Computed values

compound & symmetry & system & theory & remark & result \\
\hline
the gas-phase reaction PtCp2 + H2O → PtCp(OH) + CpH & - & - & transition-state theory on ωB97M-V//PBE0-D3(BJ) & not checked against measurements; the saddle lies below the separated products; the barrier from the reactants' complex may be much higher & decadic logarithm of the rate per molecule (s⁻¹) at T = 200 °C with 100 Pa of the co-reactant -4.2; decadic logarithm of the rate per molecule (s⁻¹) at T = 300 °C with 100 Pa of the co-reactant -3.1; decadic logarithm of the rate per molecule (s⁻¹) at T = 400 °C with 100 Pa of the co-reactant -2.3 \\
low-density a-InGaZnO$_{4}$ model with ρ = 5.24 g·cm⁻³ & - & Zn atom (bonded to 4 O; 3.61 Å from the defect) at an O vacancy (charge 0; the missing O was bonded to 2 Ga and 1 Zn; nearest metals Ga at 1.7 Å, Ga at 1.8 Å, Zn at 1.9 Å, Zn at 2.9 Å and Zn at 3.6 Å) & HSE06 on r2SCAN geometries & such values missed their lab check; a learned potential made the glass; the sign means little, as η is near 1 & QCC C_Q for Zn-67 14.5 MHz \\
the gas-phase dissociative electron attachment e⁻ + MoOCl(NEtMe) → MoO(NEtMe) + Cl⁻ & - & - & ωB97M-V//ωB97X-D3(BJ) & not checked against measurements; a ground state's spin is unsure & thermodynamic threshold energy at 0 K 0.88 eV \\
a free-standing (111) film of 5 cation layers cut from cubic P-43m ZrO2 & - & with 2 × (O replaced by 2 F) on each face per 45 Å² cell & one-shot HSE06 on r2SCAN+rVV10 orbitals and geometries & not checked against measurements; the film left that phase as it relaxed, and what it became depends on the search; the bare film was held to its symmetry & reaction energy relative to the bare film per O replaced by 2 F, consuming HF and releasing H$_{2}$O (negative if favorable) -2.163 eV \\
hexagonal close-packed metallic lead & - & - & RPBE & not checked against measurements; the phonons aren't converged; the lattice has imaginary phonons at 295 K in one or more functionals & ρλ along the a axis at constant λ 9.46 ×10⁻¹⁶ Ω m²; (ρ₀λ)_c, constant mean free path 8.48 ×10⁻¹⁶ Ω m²; direction-averaged ρ₀λ product (constant mean free path approximation) 9.11 ×10⁻¹⁶ Ω m² \\
Sn cluster with 5 atoms on Ti(0001) & - & most stable structure that is 3D or stands on the surface & GGA-PBEsol & the program warned about an electronic state; the slab's magnetism may be an artefact & closest Sn···Sn contact within the cluster 2.89 angstrom; minimum distance to surface Ti atoms 2.59 angstrom; m$_{s}$ of the cluster (Hirshfeld, net) 0.0 μ_B; E$_{adh}$ (vs. isolated cluster at its as-adsorbed geometry, positive if bound) 12.64 eV \\
heavily In-doped Si$_{3}$Ge (P-4m2) with 1.04% substitution on the Si sublattice (3.8×10²⁰ cm⁻³) & - & ordered alloy, periodic array of neutral dopants, site beside 2 Si and 2 Ge, at the undoped r2SCAN lattice, site symmetry mm2, no spin-orbit coupling & LAK on r2SCAN geometries & the same calculation in HSE06 missed its lab check; another form is close in energy, and other methods may prefer it & calculated ΔE$_{g}$ (undoped host, same hole density, jellium background) 0.007 eV; conductivity effective mass of the undoped host with an equal hole concentration in jellium 0.340 m₀; unscreened free-carrier plasma energy of the dopant-free host under p-type jellium doping to the same carrier concentration 1.24 eV \\
atomic sulfur on clean p(2×2)-reconstructed Ge(100) with asymmetric dimers & - & coverage of 0.78 × 10¹⁴ cm⁻² & RPBE-D3//r2SCAN+rVV10 & the same calculation in r2SCAN+rVV10 missed its lab check & adsorbate binding energy E$_{b}$ (more negative = stronger binding) -3.64 eV \\
gas-phase reaction Sn(OiPr)4 + NH3 → Sn(NH2)(OiPr)3 + iPrOH & - & - & transition-state theory on ωB97M(2)//PBE0-D3(BJ) & not checked against measurements; the saddle lies below the separated products; the barrier from the reactants' complex may be much higher & decadic logarithm of the rate per molecule (s⁻¹) at T = 200 °C with 100 Pa of the co-reactant 0.5; decadic logarithm of the rate per molecule (s⁻¹) at T = 300 °C with 100 Pa of the co-reactant 0.8; decadic logarithm of the rate per molecule (s⁻¹) at T = 400 °C with 100 Pa of the co-reactant 1.1 \\
wurtzite gallium(III) nitride & P6$_{3}$mc & tin incorporated on the gallium sublattice (Sn$_{Ga}$), lowest-energy structure taken separately for each charge & DD-r2SCAN & not checked against measurements & algebraically smallest eigenvalue of P$_{ij}$, the elastic dipole tensor, in the +1 charge state with E$_{F}$ at the valence-band edge (positive if the crystal expands) 6.4 eV; intermediate principal value of the elastic dipole tensor (positive = expansive) for charge state +1, Fermi level at the VBM 9.8 eV; largest principal value of the elastic dipole tensor in charge state +1 with the Fermi level at the VBM (positive for lattice expansion) 9.8 eV \\
one Na atom on a free-standing trigonal-prismatic (1H) MoS$_{2}$ monolayer lacking one S atom in the upper face and the S atom directly beneath it & - & saddle-point geometry for through-sheet diffusion & r2SCAN+rVV10 & - & d$_{⊥}$ from the sheet mid-plane 0.00 angstrom; QTAIM charge of Na 0.74 e; μ_Na (Hirshfeld) 0.01 μ_B; total spin magnetic moment 1 μ_B; shortest sodium–molybdenum distance 2.42 angstrom; sheet distortion energy (E$_{dist}$) 4.59 eV \\
α-cristobalite SiO2(101) with 4.9 single silanols per nm² & - & etch step (*O)3Ge(OH) + HF(g) → (*O)3GeF + H2O(g) (HF replacing OH; Ge in place of the reacting Si atom), 1.63 nm² cell & HSE06-D3(BJ)//r2SCAN+rVV10 with a CCSD(T) cluster correction & not checked against measurements & reactant adsorption energy (negative if bound) -0.57 eV; energy of reaction for infinitely separated reactants and products -0.09 eV; E(adsorbed products) − E(separated reactants) -0.76 eV; energy required to desorb the volatile reaction product 0.66 eV \\
the aqueous cleavage of the Si-Cl bond of SiCl2(OH)-Cl by OH⁻ & - & 3 further explicit waters, etchant at 1 mol/L, associative path & PBE0-D3(BJ)/SMD//B3LYP-D4 & this method missed its lab check; the change with temperature is unreliable & log10 of the Eyring rate constant per bond (s⁻¹) at 80 °C and 1 M etchant 1.9 \\
the aqueous oxidation of the Si-H bond of Si(SiH3)2(OH)-H (a cluster model of silicon) by HO2⁻ & - & 3 further explicit waters, etchant at 1 mol/L, multistep oxidation & PBE0-D3(BJ)/SMD//B3LYP-D4 & this method missed its lab check & reactant-complex free energy at 25 °C, referenced to the free reactants -17.2 kJ/mol; Gibbs energy of activation Δ‡G for TS1 measured from the isolated reactants (formation of the Si-O bond, 25 °C) 20.1 kJ/mol; relative Gibbs energy of the intermediate adduct (25 °C, separated reactants taken as zero) 7.8 kJ/mol; ΔG(25 °C) for separated reactants → TS2 (Si–H and O–O cleavage with H–O formation and H transfer) 35.9 kJ/mol; Gibbs free energy change from the separated reactants to the product complex at 25 °C -442.7 kJ/mol \\
(21$\bar{3}$2) TB in hcp-Zr & - & - & r²SCAN & - & shortest zirconium-zirconium distance 2.87 angstrom \\
C$_{2}$H$_{4}$* + O* → CH$_{2}$CH* + OH* on Co(0001) & - & - & harmonic transition-state theory on RPBE//rev-vdW-DF2 & - & log10 of the forward reaction rate per site in s⁻¹ at unit coverages and 200 °C 1.1; log10 of the forward reaction rate per site in s⁻¹ at unit coverages and 300 °C 3.2; log10 of the forward reaction rate per site in s⁻¹ at unit coverages and 400 °C 4.6; log10(k$_{rev}$/s⁻¹) at 300 °C, per site at unit coverages 6.2 \\
interface between two Si-terminated fluorite NiSi$_{2}$(111) slabs with 14.3 interfacial O atoms per nm² & - & layers listed bottom to top, parallel close-packed rows, the two electrodes aligned & r²SCAN & an idealized interface; a lower structure may exist & mean Bader charge of the interlayer's O atoms -1.69 e; min. O-Si interatomic distance, d$_{min}$ 1.59 angstrom; min. O-Ni interatomic distance, d$_{min}$ 2.85 angstrom \\
amorphous Al2O3 with 7.2 OH per nm² & - & C atom (in CH3Cl2Si; bonded to 3 H and Si) of reacted SiMeCl3 (split into CH3Cl2Si (on O) and Cl (with no bond to the surface)), coverage 0.90 per nm² & r2SCAN+rVV10 & one small patch, and a learned potential made the glass; the surface is metastable, as it has a lower form; other products may be lower & bonded C–H distance 1.09 angstrom; bonded C–Si distance 1.84 angstrom; Δz above the uppermost heavy atom of the adsorbate-free surface 1.0 angstrom \\
bare (110) face of molybdenum & - & reaction Mo(C6H6)2 → C12H11Mo* + H* (by C-H scission) at a full inhibitor layer of aniline (bound by aniline → C6H6N* + ½ H2; 2.6 per nm²), less one molecule per cell,, A = 1.54 nm² per cell & rev-vdW-DF2//r2SCAN+rVV10 & not checked against measurements & E$_{TS}$ − E$_{IS}$, with the adsorbed state as initial state (IS) 0.41 eV \\
orthorhombic ruthenium diboride & - & DFT-r2SCAN optimised structure, a$_{0}$ < c$_{0}$ < b$_{0}$ & PBEsol + Boltzmann transport with a constant mean free path & the same calculation in r2SCAN missed its lab check; a component's sign depends on the scattering that is assumed & low-field Hall coefficient R$_{0}$ for H ∥ a at T = 295 K -2.50 ×10⁻¹⁰ m³/C; ordinary Hall coefficient R$_{0}$ at 295 K in a weak field parallel to b (negative for electron-like carriers) -1.69 ×10⁻¹⁰ m³/C; R$_{H}$ (ordinary, B → 0, B ∥ c, T = 295 K, negative if electron-like) 3.78 ×10⁻¹⁰ m³/C; direction-averaged ordinary low-field Hall coefficient R$_{H}$ at 295 K (negative for electrons) -0.138 ×10⁻¹⁰ m³/C \\
thiophene adsorbed on Ru(0001), with a full layer of H in fcc hollows & - & associative (non-dissociative) adsorption at 0.99 nm⁻² & r2SCAN+rVV10 & - & substrate deformation energy E$_{def}$,sub 0.00 eV; E(adsorbate in adsorbed geometry) − E(relaxed free adsorbate) 0.00 eV; interaction energy between the deformed adsorbate and the deformed surface -0.54 eV; non-local van der Waals contribution to the adsorption energy -0.38 eV \\
the aqueous cleavage of the Si-O bond of Si(CH(CH3)2)(OH)2-OSiH3 (a cluster model of a low-k film or a silane's monolayer) by HF with H3O⁺ & - & 3 further explicit waters, etchant at 1 mol/L, its parts already together, associative path & LC-ωPBE-D3(BJ)/SMD//B3LYP-D4 & this method missed its lab check; the change with temperature is unreliable & base-10 logarithm of the per-bond Eyring rate in s⁻¹ at 80 °C and a pre-associated etchant concentration of 1 mol L⁻¹ 0.5 \\
AlCl₃ adsorption on the pristine TiN(111) slab with Ti termination & - & molecularly adsorbed at 1.08 per nm² & r2SCAN+rVV10 & this method missed its lab check; the slab's magnetism is unchecked; the slab's magnetism is probably much exaggerated; counts from the monomer, though the vapour can be largely dimers; at best metastable, as a reacted form is lower in r2SCAN+rVV10 & adsorbate binding energy E$_{b}$ (more negative = stronger binding) -3.06 eV \\
neutral Sb atom interacting with a neutral Ba atom in vacuum & - & pair potential normalized to the Coulomb repulsion of the bare nuclei, lowest electronic state obtained & scalar-relativistic r2SCAN & not checked against measurements & screening function of the repulsive pair potential at 0.35 Å 0.0863; screening function of the repulsive pair potential at 0.4 Å 0.0689; screening function of the repulsive pair potential at 0.45 Å 0.0556; screening function of the repulsive pair potential at 0.5 Å 0.0454; screening function of the repulsive pair potential at 0.6 Å 0.0301; screening function of the repulsive pair potential at 0.7 Å 0.0210 \\